When a lead dopant on a gallium site in wurtzite GaN (q = +1) is calculated with r2SCAN (remark: such values missed their lab check, which had only other elements), the initial-state chemical shift of the gallium 2p binding energy for one atom 3.2 Å from the centre of the defect, referenced to the perfect lattice is 0.44 eV and the initial-state Ga 2p core-level binding-energy shift relative to the perfect crystal, averaged over 10 atoms 3.3 Å from the defect center is 0.44 eV.